Calculated properties

| formula | symmetry | theory | result |
|---|---|---|---|
| BaBr6K2Sr | P21/c, no. 14 | r2SCAN+rVV10 | principal component of the electric field gradient at the potassium site -1.14 ×10²¹ V/m²; EFG asymmetry (K) 0.77; magnitude of e²qQ/h at the K site 1.67 MHz; K NQR frequency ν_NQR (highest line) 0.913 MHz; principal component of the electric field gradient at the barium site -1.62 ×10²¹ V/m²; EFG asymmetry (Ba) 0.62 |
| CuF4Mg | I4/mcm, no. 140 | r2SCAN+U | maximum local spin magnetic moment μ_spin within a sphere 0.80 Bohr magnetons; energy of the lowest competing magnetic order relative to the lowest altermagnetic order -1.7 meV per magnetic atom |
| C12H18N8O2 | P-1, no. 2 | r2SCAN+rVV10 | average Bader charge of C 0.63 e; average Bader charge of H 0.30 e; average Bader charge of O -1.28 e; average Bader charge of N -1.30 e |
| CuGeSr | Imm2, no. 44 | DFT-r2SCAN | principal component of the electric field gradient at the copper site 10.5 ×10²¹ V/m²; EFG asymmetry (Cu) 0.11; magnitude of e²qQ/h at the Cu site 55.9 MHz; Cu NQR frequency ν_NQR (highest line) 28.0 MHz; principal component of the electric field gradient at the germanium site 14.0 ×10²¹ V/m²; EFG asymmetry (Ge) 0.03 |
| PdRh2Zn3Zr3 | P-62m, no. 189 | DFT-r2SCAN | unscreened plasma frequency 3.44 eV; vF,rms 3.43 ×10⁵ m/s; interconnect figure of merit ρλ 15.4 ×10⁻¹⁶ Ω m²; ωp,min 2.88 eV; highest plasma frequency ωp in any direction 4.35 eV; ρ0λ along the best axis 9.94 ×10⁻¹⁶ Ω m² |
| Co6MgO16Zn4 | Cm, no. 8 | r2SCAN+U | saturation magnetic polarisation Js 0.17 T |
| pyrochlore Sc2Si2O7 | Fd-3m | DFT-HSE06 | theoretical energy band gap 5.68 eV |
| Pd9Sc2V | P4/mmm, no. 123 | DFT-r2SCAN | maximum local spin magnetic moment μ_spin within a sphere 1.60 Bohr magnetons |
| CaRh2 | Fd-3m | DFT-r2SCAN | abs. cross section per particle volume (small sphere in water, 400–700 nm) 17 μm²/μm³; abs. cross section per particle volume (small sphere in water, 700–1350 nm) 2.7 μm²/μm³ |
| YScO3 | Imma | r2SCAN + SOC | energy separation of the spin-split valence bands 0.00 meV; spin-splitting parameter α of the valence band 0.00 eV Å; magnitude of the conduction-band spin splitting 0.00 meV; linear spin-splitting coefficient of the conduction band 0.00 eV Å |
| AmI3O9 | P21/c, no. 14 | DFT-r2SCAN | spin splitting between the valence band edges 1.89 eV; opposite-spin conduction band edge above the CBM 1.54 eV |
| Al2Fe9Nb | P4/mmm, no. 123 | DFT-r2SCAN | ⟨V_Bader⟩(Nb) 13.8 Å^3; ⟨V_Bader⟩(Fe) 13.4 Å^3; ⟨V_Bader⟩(Al) 7.1 Å^3 |
| LaY2GaC | P4/mmm | DFT-r2SCAN | solar absorptance of an opaque sample 51 %; luminous transmittance T_lum for a 10 nm thin film 26 %; width of the photon-energy range with hyperbolic dispersion 0.00 eV; absorptive part ε2 of the interband dielectric function averaged from 800 to 2500 nm 20 |
| Al2AuZr2 | P4/mbm, no. 127 | DFT-r2SCAN | color coordinate L* 77; a* value 1; b* coordinate in CIELAB colour space -1; C* 2 |
| Co2Sn3 | R-3c, no. 167 | DFT-r2SCAN | ΔHf 0.15 eV per atom |
| CmIr2 | Fd-3m | DFT-r2SCAN | unscreened plasma frequency 2.76 eV; vF,rms 3.50 ×10⁵ m/s; interconnect figure of merit ρλ 24.4 ×10⁻¹⁶ Ω m²; transport spin polarization -22 % |
| Au5PdZn2 | Pbam, no. 55 | DFT-r2SCAN | theoretical energy gap including spin-orbit interaction 0.00 eV |
| CrMo2V | Fm-3m, no. 225 | DFT-r2SCAN | imaginary part of the interband dielectric function at 3 eV 25; imaginary part of the interband dielectric function at 5 eV 15 |
| Au9Ba3Sn2 | Immm, no. 71 | DFT-r2SCAN | real part of the relative permittivity at 633 nm -8.2; imaginary part of the relative permittivity at 633 nm 18 |
| Pd12SbSn3 | P4/mmm, no. 123 | DFT-r2SCAN | theoretical energy gap including spin-orbit interaction 0.00 eV |
| Li3CuFe3O8 | R-3m | r2SCAN+U | net spin moment 0.00 μ_B/atom |
| Sc6TeSe3 | P21/m | DFT-r2SCAN | net spin moment 0.08 μ_B/atom |
| Cl9P2Rb3 | P-3m1, no. 164 | r2SCAN+rVV10 | NN P–Cl separation 2.23 angstrom; NN Rb–Cl separation 3.38 angstrom |
| C7H9FO3 | P212121, no. 19 | r2SCAN+rVV10 shifted to the HSE06 gap | photon energy hν at the 1 per micron onset of direct absorption 4.78 eV; theoretical blueshift of the absorption onset from the bandgap 0.16 eV; photon energy hν at the 10 per micron onset of direct absorption 4.84 eV; 589 nm absorption coefficient due to k-conserving transitions 0.00 per μm; theoretical maximum power conversion efficiency of a 0.5 μm thick solar cell from direct absorption 0.0 % |